PtCoCaSi2 in I-4m2
functional: SevenNet-0 (machine-learned potential)
ΔEf: -0.77 eV/atom